Simulation summary

Ga5IrHf3 [P-62m] was studied in r2SCAN, where its theoretical band gap equals 0.00 eV.
Within RPBE, a (001)-oriented surface of Ru2ThSiP [P4/mmm] is found to have an adsorption energy of whole N2 in RPBE of -0.46 eV.
GaInSe3 [P-3m1] was studied in optB86b-vdW, where its formation energy equals -0.51 eV per atom.
CdBiO2Br [Amm2] was studied in HSE06+D3, where its magnetic moment equals 0.00 μB per atom.